First-principles data

According to rev-vdW-DF2//r2SCAN+rVV10, the reaction SiH4 → SiH3* + H* (dissociative adsorption) on bare Cu(111) (0.88 nm² cell) (remark: not checked against measurements) has a reactant adsorption energy (negative if bound) of -0.21 eV and an energy change on going from the separated reactants to the product of -0.68 eV. At the HSE06-D3(BJ)//r2SCAN+rVV10 level, the reaction AsH3(g) → AsH2* + H* (dissociative adsorption) at two bonded surface atoms (bare Ge and bare Ge) on otherwise H-terminated Si(110) (A = 1.25 nm² per surface cell) (remark: not checked against measurements) shows a reactant adsorption energy (negative if bound) of -0.86 eV and an energy change on going from the separated reactants to the product of -2.03 eV. According to ωB97M-V//r2SCAN+rVV10, the reaction PH3(g) → PH2* + H* (dissociative adsorption; PH2 goes to the Ga atom and H to the As atom) at two top atoms that surface each other across a trough (bare Ga and bare As) on unpassivated clean GaAs(110) surface (A = 1.35 nm² per surface cell) (remark: not checked against measurements) has a reactant adsorption energy (negative if bound) of -0.78 eV and an energy change on going from the separated reactants to the product of -0.23 eV. At the RPBE//r2SCAN+rVV10 level, the ligand transfer F* + HCl → Cl* + HF, which hands Cl to a top Si atom (originally bonded to 3 O and 1 F) on α-cristobalite SiO2(101) slab with a surface concentration of 4.9 F atoms per nm² (surface area of 1.63 nm² per cell) (remark: not checked against measurements) shows a reactant adsorption energy before reaction (negative means binding) of 0.07 eV, a reaction energy from the separated reactants to the separated products of 0.52 eV, a reaction energy with products still adsorbed, relative to the separated reactants of 0.56 eV and a desorption energy (E_des) of the gas-phase product of -0.04 eV. At the ωB97M-V//r2SCAN+rVV10 level, the reaction In(CH3)3(g) + H* → In(CH3)2* + CH4(g) (exchange with a surface group; the molecule's C atom bonds to the surface group's H atom, and the rest of the molecule stays on the surface) at a surface N adatom on H-terminated GaN(0001)-(2×2) with N adatoms (A = 1.05 nm² per surface cell) (remark: not checked against measurements) shows a reactant adsorption energy (negative if bound) of -0.92 eV, a reaction energy from separated reactants to separated products of -0.79 eV, an energy change from separated reactants to products still adsorbed on the surface of -1.10 eV and an E_des of the gaseous product of 0.30 eV. According to HSE06-D3(BJ)//r2SCAN+rVV10 with a CCSD(T) cluster correction, the reaction Si-H* + ZrCl4 → Si-ZrCl3* + HCl (ligand exchange on a hydrogen-ended surface) on H-terminated Si(111) (one H per surface Si atom) (in-plane supercell area of 1.15 nm²) (remark: not checked against measurements) has an E_ads before reaction (negative = bound) of -0.52 eV, a reaction energy from separated reactants to separated products of 1.21 eV, a relative energy of the adsorbed product state before desorption (separated reactants = 0) of 1.08 eV and a desorption energy E_des of the gaseous product of 0.12 eV. According to RPBE//r2SCAN+rVV10, the ligand transfer O* + Hhfac → O-H* + hfac*, which hands hfac to a top Mo atom (originally bonded to 6 O) on clean α-MoO3(010) (surface area of 1.29 nm² per cell) (remark: not checked against measurements; the slab may be too thin) has a reactant adsorption energy before reaction (negative means binding) of 0.26 eV. According to HSE06-D3(BJ)//r2SCAN+rVV10, the reaction NH3(g) → NH2* + H* (dissociative adsorption; NH2 goes to the Si atom and H to the C atom) at an atom of a step's edge and the lower terrace's nearest (bare C and bare Si) on 4H-SiC(0001) with single-bilayer steps and hydrogen passivation everywhere but the reaction site (A = 2.62 nm² per surface cell) (remark: not checked against measurements) has a reactant adsorption energy (negative if bound) of -0.29 eV and an energy change on going from the separated reactants to the product of -4.27 eV. According to ωB97M-V//r2SCAN+rVV10, the ligand transfer O* + TiF4 → O-TiF3* + F*, which hands F to a top Hf atom (originally bonded to 5 O) on adsorbate-free amorphous HfO2 (surface area of 1.19 nm² per cell) (remark: not checked against measurements; a ligand has nearly transferred in the adsorbed state; one patch of a glass that a learned potential made) has a reactant adsorption energy before reaction (negative means binding) of -3.33 eV. At the rev-vdW-DF2//r2SCAN+rVV10 level, the etch step (*Ge)2(*GeCl)GeCl + Br2(g) → (*Ge)2GeBrCl + *GeBrCl (Br2 breaking the Ge-Ge dimer bond) on (2×1)-reconstructed Ge(100) surface with each dimer atom capped by a single Cl (simulation cell of 1.28 nm²) (remark: not checked against measurements) shows an E_ads of the reactant (negative if bound) of -0.21 eV and an E_rxn (product minus isolated reactants) of -1.04 eV. At the HSE06-D3(BJ)//r2SCAN+rVV10 level, the reaction N-GaEt2* + NH3 → N-GaEt(NH2)* + C2H6 (co-reactant's ligand exchange; following N-H* + GaEt3 → N-GaEt2* + C2H6; the grafted Ga is bonded to one N and one NH2 of the surface) on β-Si3N4(0001), surface coverage 6.0 NH2 nm⁻² and 6.0 NH nm⁻² (A = 1.50 nm² per surface cell) (remark: not checked against measurements) shows a reactant adsorption energy (negative if bound) of -0.44 eV, a reaction energy from separated reactants to separated products of -0.66 eV, a best-site reaction energy including product desorption, from separated reactants to separated products (best of the sites found) of -0.79 eV, an energy change from separated reactants to products still adsorbed on the surface of -0.90 eV and an E_des of the gaseous product of 0.24 eV. At the rev-vdW-DF2//r2SCAN+rVV10 level, the reaction AsH3(g) → AsH2* + H* (dissociative adsorption; AsH2 goes to the Al atom and H to the As atom) at two bonded surface atoms (bare Al and bare As) on unpassivated clean AlAs(110) surface (A = 1.36 nm² per surface cell) (remark: not checked against measurements) shows a reactant adsorption energy (negative if bound) of -0.67 eV, an energy change on going from the separated reactants to the product of -0.21 eV and a reaction energy ΔE, separated reactants → product, at the most favorable site found of -0.71 eV.